First-principles data

With LDA, we obtain for As3 B2 In4 Sb3 (space group P-4m2) an electronic density of states near the Fermi level (within about 0.4 eV) of 0.164 states/eV per atom.